Simulation summary

With PBEsol on HSE06 geometries, we obtain for the In–Nb complex (In(Hf)–Nb(Hf)) in monoclinic hafnium(IV) oxide (space group P2_1/c) (charge -1, spin 1/2, about C1 symmetry, nucleus: Hf with 7 O at 2.03 to 2.25 Å, 3.42 Å from the atom with the most spin) an integrated spin magnetization in the atom's Voronoi volume of 0.011 electrons.
With DFT-r2SCAN, we obtain for the rearranged defect that replaces one Au with C in AuAl (space group P21/m) (cell with β = 92°) (remark: not checked against measurements; a lower pair with a displaced host atom isn't counted) a relative formation energy of C (most stable site = 0) under extreme Au-rich conditions, at which a native defect forms at no energy cost of 0.08 eV, a relative formation energy of C (most stable site = 0) under extreme Al-rich conditions, at which a native defect forms at no energy cost of 0.08 eV and a formation energy relative to the most stable C site, at the midpoint of the chemical potential range of 0.08 eV.
Calculations on H3PO4-induced splitting of Si(OH)F2-OSiH3 (SiO2 model cluster) at its Si–O bond under aqueous conditions (2 further explicit waters, etchant at 1 mol/L, associative path) with ωB97M-V/C-PCM//B3LYP-D4 (remark: this method missed its lab check) yield a Gibbs energy change ΔG for forming the prereaction complex from the separated reactants at 25 °C of 8.0 kJ/mol, an activation free energy from the separated reactants to the first transition state (Si–O bond formation) at 25 °C of 21.5 kJ/mol, a ΔG for forming the first intermediate, an adduct, from the separate reactants at 25 °C of 10.2 kJ/mol, a ΔG(separated reactants → adduct Int2) at 25 °C of 47.5 kJ/mol and a Gibbs free energy of the product complex relative to the separated reactants at 25 °C of 35.5 kJ/mol.
Calculations on the band of the antisymmetric C-H stretch of CH3 bonded to Al (2 modes per cell) at the reacting site after the step AlMe3 → AlMe2* + Me* on adsorbate-free Mo(110) (1.1 nm² cell) with DFT-PBEsol (remark: not checked against measurements; the product may have lower forms) yield an IIR per cell (E ⊥ surface) of 0.3 km/mol.
Calculations on the band of the C-C stretch of CH3 bonded to C (mixed with the rock of CH3 bonded to C; skeletal bend at C bonded to three C and O; the higher in wavenumber of 2 such; 2 modes per cell) at the reacting site after the step O-HfCl3* + tBuOH → O-HfCl2(OtBu)* + HCl (earlier: HfCl4 binds at O-H and loses Cl as HCl) on hydroxylated α-cristobalite SiO2(101) (single silanols, 4.9 OH/nm²) (1.6 nm² cell) with rev-vdW-DF2 (remark: not checked against measurements; the product may have lower forms) yield an IIR per cell (E ⊥ surface) of 7.8 km/mol.
Calculations on an In atom (bonded to 4 O at 1.98 to 2.05 Å) in In-Ga-O in the amorphous phase (In:Ga at. ratio 2:1) (defect-free, quenched sample 6) with HSE06 on r²SCAN geometries (remark: such values missed their lab check, which had only other elements; a learned potential made the glass; the sign means little, as η is near 1) yield a ¹¹⁵In quadrupolar coupling constant C_Q of 214 MHz.
Calculations on the gas-phase protolysis Ni(acac)2 + CH3CH(CH3)OH → Ni(CH3CH(CH3)O)(acac) + Hacac (Hacac: acetylacetone (enol), acac: acetylacetonate) with ωB97X-D3(BJ) yield a newly formed Ni–O bond distance in product 1 of 1.75 Å, a MBO of the newly formed Ni–O bond in product 1 of 1.00, a Hirshfeld stockholder charge on the first product's nickel atom of 0.42 e, a H-O bond length in the second product (bond formed by the reaction) of 1.01 Å and a Mayer's bond order for the new hydrogen-oxygen bond in the second-listed product of 0.86.
Calculations on an O atom (neighbours Ga at 1.83 Å (which has 4 O), Zn at 2.00 Å (4 O), In at 2.11 Å (5 O); 2.72 Å from the defect) at an O vacancy (charge 0; the missing O was bonded to 2 In and 2 Zn; nearest metals Zn at 1.8 Å, In at 1.9 Å, Zn at 2.1 Å, In at 2.4 Å and Ga at 3.4 Å) in amorphous In-Ga-Zn-O (In:Ga:Zn = 4:2:3) (1 eV broadening, energy scale calibrated to ZnO's measured peak) with LAK with a full core hole on r²SCAN geometries (remark: not checked against measurements; a learned potential made the glass) yield an O K-edge XAS peak cross-section (1st of 5 peaks) of 0.70 Mb, a σ_peak (O K-edge, 2nd of 5 peaks) of 0.67 Mb, a σ_peak (O K-edge XAS, peak 3 of 5) of 0.63 Mb, a maximum cross-section of the 4th of 5 peaks in the O K-edge absorption spectrum of 0.57 Mb and a maximum cross-section of the 5th of 5 peaks in the O K-edge absorption spectrum of 0.44 Mb.
Calculations on the band of the scissor of NH2 bonded to two Ir (2 modes per cell) at the reacting site after the step N2H4 → NH2* + NH2* (N2H4 dissociates at its N-N bond) on bare Ir(111) (1.0 nm² cell) with DFT-PBEsol (remark: not checked against measurements; the product may have lower forms) yield an IIR per cell (E ⊥ surface) of 66 km/mol.
Calculations on the reaction SiH3CH3* → CH3* + SiH3* on Ni/Si-terminated NiSi(111) precovered with 0.6 iPr-dad per nm² (1.54 nm² cell, iPr-dad: 1,4-diisopropyl-1,4-diazabutadiene) with optB88-vdW//rev-vdW-DF2 (remark: the same calculation in rev-vdW-DF2 missed its lab check on clean surfaces' barriers; a lower path, on which other bonds change too, may exist) yield an Ea,rev (from separately adsorbed products) of 2.96 eV and an ETS relative to the gas-phase reactant of 1.31 eV.
With r²SCAN+rVV10, we obtain for an isolated N atom adsorbed on the basal plane of single-layer 1T-PtS2 (remark: not checked against measurements; the adatom is metastable, as it's lower once it enters or rearranges the surface) an adatom adsorption energy, E_ads = E(slab+atom) − E(slab) − E(atom) of -2.171 eV.
Calculations on an O atom (bonded to 2 Ga and 1 Zn; 2.31 Å from the defect) at an O vacancy holding two H (charge 0; as two H on metals; the missing O was bonded to 3 Ga; nearest metals Ga at 1.7 Å, Ga at 1.9 Å, Ga at 2.0 Å, Ga at 3.2 Å and Zn at 3.2 Å) in amorphous Ga-Zn oxide (Ga:Zn = 5:1) with DFT-r2SCAN (remark: such values missed their lab check; a learned potential made the glass; includes a lasting rearrangement of the glass) yield a ¹⁷O C_Q of 6.32 MHz and an electric-field-gradient (EFG) asymmetry η of 0.33.
Calculations on a 3-layer stack of α-In2Se3-type Ga2Se3 (fourfold side down) in AbBcA BcCaB CaAbC stacking (sites lettered from the bottom, anions in capitals) with r²SCAN+rVV10 (remark: not checked against measurements; rough, as the gap is nearly or fully closed) yield a V_2 − V_1 (mean electrostatic potential at each layer's atoms, layers numbered from the bottom) of -748.1 mV, an interlayer electron transfer from layer 1 up to layer 2 of -13.14 ×10¹² cm⁻², a V_3 − V_2 (mean electrostatic potential at each layer's atoms, layers numbered from the bottom) of -716.2 mV and an interlayer electron transfer from layer 2 up to layer 3 of -13.52 ×10¹² cm⁻².
With rev-vdW-DF2, we obtain for Sn in place of one Ti atom in the top plane of the Si/Ti-terminated C54-TiSi2(131) surface (axes a < b < c) a Sn height above the topmost atoms of the clean surface of 0.36 Å, an off-center displacement of Sn of 0.42 Å, a distance between Sn and the closest Si atom of 2.81 Å, a distance between Sn and the closest Ti atom of 3.22 Å, a partial charge on Sn from Bader analysis of 0.26 e and a maximum displacement of the host atoms of 0.32 Å.
With DFT-r2SCAN, we obtain for the Al–N complex (Al(Si)–N(O)) in hafnon (hafnium(IV) silicate) (in its lowest form at each charge) (remark: the supercell may bias an open shell's anisotropy; not checked against measurements) a lowest diagonal component of the elastic dipole tensor in its principal axes, for charge state +3 and a Fermi level at the valence band edge (positive if it swells the crystal) of 0.9 eV, an intermediate principal component of the defect elastic dipole in charge state +3, Fermi energy at the valence-band maximum, positive for a defect that expands the host of 10.2 eV and a P1 in the +3 charge state for EF = Ev (elastic dipole principal values ordered P1 ≥ P2 ≥ P3, positive for dilatation of the crystal) of 20.9 eV.
With ωB97M-V//r²SCAN+rVV10, we obtain for the ligand transfer F* + BCl3 → Cl* + BFCl2, which hands Cl to a top Hf atom (originally bonded to 6 F; already with 1 Cl in place of as many F) on (100) surface of HfF4 (1.52 nm² cell) (remark: not checked against measurements) a pre-reaction adsorption energy, negative for a bound state of -0.65 eV, an energy change of reaction, separated reactants to products after desorption of -0.15 eV, a final-state energy before desorption, relative to the separated reactants of -0.52 eV and a desorption energy of the gaseous reaction product of 0.38 eV.